{"formula": "Pb2CsI5", "sg": "I4/mcm", "xc": "PBE", "direction-averaged hole mass m_h (harmonic mean) [m₀]": 0.976}